Computed values

At the r²SCAN+rVV10 level, the Cr(001)/P4mm-BaTiO$_3$(001)/Cr(001) junction in short circuit (16 cation planes thick, ending in TiO2 below and BaO above, bcc Cr strained to fit the film, abrupt single-domain model, polarized away from the top interface, reached by spontaneous reversal from the opposite polarity, at the interface that the polarization points away from) (remark: not checked against measurements) shows an interplanar distance from the film's interfacial cation layer to the nearest electrode plane of 2.56 Å, a buckling of the interfacial electrode plane of 0.40 Å, a total Bader charge in the interface-side half of the electrode slab of 2.02 e/nm², an average net Bader charge of the outermost O in the film of -1.25 e and a maximum vertical offset Δz of the film's O from its outermost cations (positive toward the electrode) of 0.61 Å.

According to r²SCAN+rVV10, t-KNbO$_3$(001) (space group P4mm) between VN(001) electrodes in short circuit (16 cation planes thick, ending in NbO2 below and KO above, rock-salt VN strained to fit the film, started as one domain, polarized toward the top interface, polarity named as it started, at the interface that the polarization points away from) (remark: not checked against measurements; the film split into two opposed domains, so its polarization and field are only means) has an interplanar distance from the film's interfacial cation layer to the nearest electrode plane of 2.34 Å, a buckling of the interfacial electrode plane of 0.18 Å, a total Bader charge in the interface-side half of the electrode slab of 0.42 e/nm², an average net Bader charge of the outermost O in the film of -1.24 e and a maximum vertical offset Δz of the film's O from its outermost cations (positive toward the electrode) of 0.28 Å.

According to r²SCAN+rVV10, a shorted capacitor of polar (Pca21) ZrO2 (001) between Mo(110) electrodes (8 cation planes thick, bcc Mo strained to fit the film, abrupt single-domain model, polarization counted from cubic fluorite, with 1/2 O removed and 1/2 N added for each outermost cation at its top interface, polarized toward the top interface, at the interface that the polarization points toward) (remark: not checked against measurements; the film reconstructed here) has an interplanar distance from the film's interfacial cation layer to the nearest electrode plane of 2.54 Å, a buckling of the interfacial electrode plane of 0.38 Å, a total Bader charge in the interface-side half of the electrode slab of 2.36 e/nm², an average net Bader charge of the outermost N in the film of -1.53 e, an average net Bader charge of the outermost O in the film of -1.27 e and a maximum vertical offset Δz of the film's N from its outermost cations (positive toward the electrode) of 1.19 Å.

According to r²SCAN+rVV10, a shorted MIM capacitor with Rh(110) electrodes and a tetragonal (P42/nmc) HfO$_2$(100) dielectric (8 cation planes thick, clamped to the polar phase's lattice, pseudocubic indices, fourfold axis in the plane along the polar phase's long axis, fcc Rh strained to fit the film, abrupt single-domain model, at the wider of its two interfaces) (remark: not checked against measurements; the film reconstructed here) has an interplanar distance from the film's interfacial cation layer to the nearest electrode plane of 2.74 Å, a buckling of the interfacial electrode plane of 0.30 Å, a total Bader charge in the interface-side half of the electrode slab of 0.23 e/nm², an average net Bader charge of the outermost O in the film of -1.20 e and a maximum vertical offset Δz of the film's O from its outermost cations (positive toward the electrode) of 1.06 Å.